DFT results

compound; case; functional; remark; core-electron binding energy shift ΔCEBE of O 1s from the O mean in the defect-free film [eV]
amorphous InGaZnO4; "O atom (neighbours Zn at 1.97 Å (which has 4 O), Zn at 2.04 Å (3 O), Zn at 2.07 Å (4 O), In at 2.13 Å (5 O); 2.78 Å from the defect) at an O vacancy (charge 0; the missing O was bonded to 1 Ga and 2 Zn; nearest metals Zn at 1.6 Å, Ga at 1.7 Å, Zn at 1.8 Å, Zn at 2.7 Å and Zn at 3.3 Å)"; r²SCAN ΔSCF; "not checked against measurements; a learned potential made the glass"; 0.38